Simulation summary

Formula	Space group	Functional	Energy of mixing from AlN and GaN in the Fm-3m structure [meV/atom]
cubic AlGa₃N₄	Pm-3m, #221	RPA@r2SCAN	26.16